Calculated properties

crystal  symmetry  system  method  remark  result
Al4InN5  P2_1  H interstitial  DFT-r2SCAN  -  binding energy of one added H atom -2.52 eV; volume that one added H atom takes up 5.8 Å³; change of the cell's net moment with one H atom added 0.99 μB
AsMoO5  P4/n  -  r2SCAN+U  -  bulk modulus 50 GPa
monoclinic Li2SnO3  C2/c  -  G0W0 with spin-orbit coupling  -  calculated band gap 6.04 eV
P2Sb  P2/m  -  r2SCAN+rVV10  -  calculated band gap 0.00 eV
half-Heusler LiMgN  -  (110) slab  the study of adsorption in HSE06 (starting from r2SCAN's structures)  at this coverage  adsorption energy of H by HSE06 -1.08 eV
Tl3BaSr8Nb12O39N  Pm  no spin  r2SCANh  -  energy of formation -2.96 eV/atom
HfI14Mg2Sn3  P1  -  DFT-HSE06  -  volume 45.1 Å³/atom
Ac5BaSSb2Te3  P4/mmm  -  r2SCAN+rVV10  -  net moment 0.00 μB/atom
Ir2RuZn9  I4/mmm  (1112) slab  the study of adsorption in HSE06+D4 (starting from r2SCAN's structures)  -  adsorption energy of C by HSE06+D4 2.63 eV; adsorption energy of CH3 by HSE06+D4 0.53 eV; adsorption energy of C less that of CH3 by HSE06+D4 2.11 eV
LaCoAl2  Cmcm  (010) surface  RPBE  relaxed again to a volume 8% larger than its try's  adsorption energy of N by RPBE -1.25 eV
IrLaRuSi2  I-4m2  -  DFT-r2SCAN  -  net moment 0.00 μB/atom
ZnAl2As2Te  Cmc21  -  DD-r2SCANH with spin-orbit coupling  -  calculated band gap 2.48 eV
C2NbV  P6_3/mmc  -  DFT-r2SCAN  -  calculated band gap 0.00 eV
GaNi2Zn  P4/mmm  -  DFT-r2SCAN  -  bulk modulus 173 GPa
B2BeN3NdO  P31c  (10-12) slab  DFT-r2SCAN  -  surface energy 1.68 J/m2
O6ScSr2Ta  P2_1/c  -  PBE0  -  net moment 0.00 μB/atom
GeS8Sn3  R-3m  -  r2SCAN+rVV10  -  density 4.21 g/cm³; energy above competing phases 49 meV/atom; cohesive energy 3.70 eV/atom
Gd6O(CO3)6(OH)4  P3  -  DFT-r2SCAN  -  density 5.69 g/cm³; energy above competing phases 24 meV/atom; cohesive energy 6.08 eV/atom
CuBSe2  P21/c  -  HSE06+D3  -  calculated band gap 1.25 eV
NiVTcO7  P-3  -  r2SCAN+U+rVV10  -  energy of formation -1.74 eV/atom
O4Se3  P3_121  -  DFT-r2SCAN  -  energy of formation -0.52 eV/atom
Ge3Ni2Zn  P-4m2  -  DFT-r2SCAN  -  bulk modulus 123 GPa
CoLa8Ni3O16  C2/m  -  r2SCAN+U  -  volume 13.7 Å³/atom
N5Th4  R3m  spin polarization neglected  r2SCAN+D4  -  energy of formation -1.83 eV/atom